NbCoO4 [C2/m] was studied in r2SCAN+U, where its formation energy equals -2.21 eV/atom.

Within DFT (r2SCAN), ScBiS3 [R3c] is found to have a net magnetic moment of 0.00 μB/atom.

WOCl3 [P-42_1m] was studied in r2SCAN+U+rVV10, where its volume equals 22.2 Å³/atom.

BiOCl [P4/ncc] was studied in r2SCAN+rVV10, where its net magnetic moment equals 0.00 μB/atom.

ScIn3 [I4/mmm] was studied in DFT (r2SCAN), where its formation energy equals -0.38 eV/atom.

Within DFT (r2SCAN), RuCsCl6 [R-3m] (remark: the magnetic order is undecided) is found to have a largest atomic moment of 1.79 μB.

CrTlCl3 [Cmcm] was studied in DFT (PBE), where its volume equals 27.7 Å³/atom.

Within DFT (r2SCAN), Ba4Bi4O11 [P-1] is found to have a net magnetic moment of 0.00 μB/atom.

As measured, Be2W (P63/mmc) has a density of 10.744 g/cm³ (X-ray density). Within DFT (PBE), Be2W [Fd-3m] is found to have a density of 10.67 g/cm³, an energy above competing phases of -230 meV/atom, a cohesive energy of 5.59 eV/atom and a states at Fermi level of 0.11 per eV per atom.

CuMgP [Pnma] was studied in DFT (r2SCAN), where its density equals 4.48 g/cm³, its energy above competing phases equals -13 meV/atom and its cohesive energy equals 3.51 eV/atom.

MnBaSbAs [P4/nmm] was studied in DFT (r2SCAN), where its volume that the moments add equals 9.01 % and its magnetic deformation equals 1.71 %.

Within DFT (r2SCAN), MgCuRb2F6 [Pmmm] is found to have a volume of 13.7 Å³/atom.